First-principles data

Al2Ga2Sb2O9 [No. 55] by r2SCAN => one-dimensional rms displacement of Ga atoms at 0 K 0.036 Å, one-dimensional rms displacement of Al atoms at 0 K 0.043 Å, one-dimensional rms displacement of Sb atoms at 0 K 0.033 Å, one-dimensional rms displacement of O atoms at 0 K 0.056 Å
Ca6Se5 (calcium selenide) [No. 12] by r²SCAN+rVV10 => one-dimensional rms displacement of Ca atoms at 0 K 0.053 Å, one-dimensional rms displacement of Se atoms at 0 K 0.043 Å
Ba2CO3F2 [No. 60] by r2SCAN => one-dimensional rms displacement of Ba atoms at 0 K 0.038 Å, one-dimensional rms displacement of C atoms at 0 K 0.055 Å, one-dimensional rms displacement of O atoms at 0 K 0.068 Å, one-dimensional rms displacement of F atoms at 0 K 0.067 Å
Ba4PbCl10 (barium lead chloride) [No. 166] by r²SCAN+rVV10 => one-dimensional rms displacement of Ba atoms at 0 K 0.042 Å, one-dimensional rms displacement of Pb atoms at 0 K 0.051 Å, one-dimensional rms displacement of Cl atoms at 0 K 0.061 Å
Ba2MgGe2O7 [P-421m] by r2SCAN => one-dimensional rms displacement of Ba atoms at 0 K 0.038 Å, one-dimensional rms displacement of Mg atoms at 0 K 0.051 Å, one-dimensional rms displacement of Ge atoms at 0 K 0.037 Å, one-dimensional rms displacement of O atoms at 0 K 0.061 Å
OsSbSe [No. 14] by r2SCAN => one-dimensional rms displacement of Os atoms at 0 K 0.025 Å, one-dimensional rms displacement of Sb atoms at 0 K 0.031 Å, one-dimensional rms displacement of Se atoms at 0 K 0.034 Å
CoTiF6 (cobalt titanium fluoride) [No. 148] by r²SCAN+U => one-dimensional rms displacement of Co atoms at 0 K 0.043 Å, one-dimensional rms displacement of Ti atoms at 0 K 0.040 Å, one-dimensional rms displacement of F atoms at 0 K 0.066 Å
SrRu2O6 [P63/mcm] by r2SCAN => one-dimensional rms displacement of Sr atoms at 0 K 0.042 Å, one-dimensional rms displacement of Ru atoms at 0 K 0.033 Å, one-dimensional rms displacement of O atoms at 0 K 0.057 Å
Rb2LiCoH6 (rubidium lithium cobalt hydride) [No. 164] by r2SCAN => one-dimensional rms displacement of Rb atoms at 0 K 0.055 Å, one-dimensional rms displacement of Li atoms at 0 K 0.088 Å, one-dimensional rms displacement of Co atoms at 0 K 0.048 Å, one-dimensional rms displacement of H atoms at 0 K 0.141 Å
CuInZrS3 (copper indium zirconium sulfide) [No. 11] by r2SCAN => one-dimensional rms displacement of Cu atoms at 0 K 0.051 Å, one-dimensional rms displacement of In atoms at 0 K 0.062 Å, one-dimensional rms displacement of Zr atoms at 0 K 0.040 Å, one-dimensional rms displacement of S atoms at 0 K 0.052 Å
AlSiAsSe [No. 156] by r²SCAN+rVV10 => one-dimensional rms displacement of Al atoms at 0 K 0.053 Å, one-dimensional rms displacement of Si atoms at 0 K 0.051 Å, one-dimensional rms displacement of As atoms at 0 K 0.044 Å, one-dimensional rms displacement of Se atoms at 0 K 0.044 Å
Zn2Sn3O8 (zinc tin oxide) [No. 12] by r2SCAN => one-dimensional rms displacement of Zn atoms at 0 K 0.041 Å, one-dimensional rms displacement of Sn atoms at 0 K 0.032 Å, one-dimensional rms displacement of O atoms at 0 K 0.053 Å
FeMo3S4 [P-1] by r2SCAN => one-dimensional rms displacement of Fe atoms at 0 K 0.053 Å, one-dimensional rms displacement of Mo atoms at 0 K 0.031 Å, one-dimensional rms displacement of S atoms at 0 K 0.047 Å
MnSO4 [Cmcm] by r²SCAN+U => one-dimensional rms displacement of Mn atoms at 0 K 0.047 Å, one-dimensional rms displacement of S atoms at 0 K 0.042 Å, one-dimensional rms displacement of O atoms at 0 K 0.061 Å
HfZrO4 [Cmmm] by r2SCAN => one-dimensional rms displacement of Hf atoms at 0 K 0.028 Å, one-dimensional rms displacement of Zr atoms at 0 K 0.033 Å, one-dimensional rms displacement of O atoms at 0 K 0.055 Å
ordered In0.75Ga0.25Sb [No. 215] by r²SCAN+rVV10 => one-dimensional rms displacement of In atoms at 0 K 0.043 Å, one-dimensional rms displacement of Ga atoms at 0 K 0.047 Å, one-dimensional rms displacement of Sb atoms at 0 K 0.040 Å
gadolinium aluminate perovskite [No. 62] by r2SCAN => one-dimensional rms displacement of Gd atoms at 0 K 0.030 Å, one-dimensional rms displacement of Al atoms at 0 K 0.041 Å, one-dimensional rms displacement of O atoms at 0 K 0.052 Å
BaLaTe4 (barium lanthanum telluride) [No. 12] by r²SCAN+rVV10 => one-dimensional rms displacement of Ba atoms at 0 K 0.042 Å, one-dimensional rms displacement of La atoms at 0 K 0.039 Å, one-dimensional rms displacement of Te atoms at 0 K 0.043 Å
Ca2MoN3 (calcium molybdenum nitride) [No. 2] by r2SCAN => one-dimensional rms displacement of Ca atoms at 0 K 0.050 Å, one-dimensional rms displacement of Mo atoms at 0 K 0.033 Å, one-dimensional rms displacement of N atoms at 0 K 0.062 Å
calcium orthotellurate (Ca3TeO6) [No. 148] by r2SCAN => one-dimensional rms displacement of Ca atoms at 0 K 0.045 Å, one-dimensional rms displacement of Te atoms at 0 K 0.029 Å, one-dimensional rms displacement of O atoms at 0 K 0.056 Å
double perovskite BiNdSr2O6 by r2SCAN => one-dimensional rms displacement of Sr atoms at 0 K 0.042 Å, one-dimensional rms displacement of Nd atoms at 0 K 0.032 Å, one-dimensional rms displacement of Bi atoms at 0 K 0.026 Å, one-dimensional rms displacement of O atoms at 0 K 0.062 Å
K2NiF4-type Rb2MgF4 [I4/mmm] by r2SCAN => one-dimensional rms displacement of Rb atoms at 0 K 0.047 Å, one-dimensional rms displacement of Mg atoms at 0 K 0.051 Å, one-dimensional rms displacement of F atoms at 0 K 0.065 Å
cubic spinel zinc germanate [No. 227] by r2SCAN => one-dimensional rms displacement of Zn atoms at 0 K 0.041 Å, one-dimensional rms displacement of Ge atoms at 0 K 0.033 Å, one-dimensional rms displacement of O atoms at 0 K 0.053 Å
zirconium nitride fluoride (ZrNF) [No. 14] by r2SCAN => one-dimensional rms displacement of Zr atoms at 0 K 0.032 Å, one-dimensional rms displacement of N atoms at 0 K 0.051 Å, one-dimensional rms displacement of F atoms at 0 K 0.064 Å
TiSnS3 (titanium tin sulfide) [No. 62] by r²SCAN+rVV10 => one-dimensional rms displacement of Ti atoms at 0 K 0.052 Å, one-dimensional rms displacement of Sn atoms at 0 K 0.050 Å, one-dimensional rms displacement of S atoms at 0 K 0.052 Å
Bi2Ge3O9 [No. 176] by r2SCAN => one-dimensional rms displacement of Bi atoms at 0 K 0.033 Å, one-dimensional rms displacement of Ge atoms at 0 K 0.037 Å, one-dimensional rms displacement of O atoms at 0 K 0.065 Å
CaP4O11 [No. 14] by r2SCAN => one-dimensional rms displacement of Ca atoms at 0 K 0.049 Å, one-dimensional rms displacement of P atoms at 0 K 0.045 Å, one-dimensional rms displacement of O atoms at 0 K 0.066 Å
magnesium hexafluorostannate (MgSnF6) [No. 148] by r2SCAN => one-dimensional rms displacement of Mg atoms at 0 K 0.051 Å, one-dimensional rms displacement of Sn atoms at 0 K 0.034 Å, one-dimensional rms displacement of F atoms at 0 K 0.065 Å
Ta2Ga2Cu3CaO12 [No. 201] by r2SCAN => one-dimensional rms displacement of Ca atoms at 0 K 0.051 Å, one-dimensional rms displacement of Cu atoms at 0 K 0.039 Å, one-dimensional rms displacement of Ga atoms at 0 K 0.035 Å, one-dimensional rms displacement of Ta atoms at 0 K 0.026 Å, one-dimensional rms displacement of O atoms at 0 K 0.053 Å
Pd4S [P-421c] by r2SCAN => one-dimensional rms displacement of Pd atoms at 0 K 0.039 Å, one-dimensional rms displacement of S atoms at 0 K 0.049 Å
BaY2MgO5 (barium yttrium magnesium oxide) [No. 71] by r2SCAN => one-dimensional rms displacement of Ba atoms at 0 K 0.038 Å, one-dimensional rms displacement of Y atoms at 0 K 0.034 Å, one-dimensional rms displacement of Mg atoms at 0 K 0.050 Å, one-dimensional rms displacement of O atoms at 0 K 0.059 Å
K2TiI6O18 [No. 148] by r2SCAN => one-dimensional rms displacement of K atoms at 0 K 0.065 Å, one-dimensional rms displacement of Ti atoms at 0 K 0.043 Å, one-dimensional rms displacement of I atoms at 0 K 0.037 Å, one-dimensional rms displacement of O atoms at 0 K 0.066 Å